First-principles data

Calculations on FrHPo (Amm2) with HSE yield a calculated E_g^SOC of 0.00 eV.

With r²SCAN+rVV10, we obtain for monoclinic Rb2Cr2TiTe6 (C2/m, monoclinic) a calculated E_g^SOC of 0.00 eV.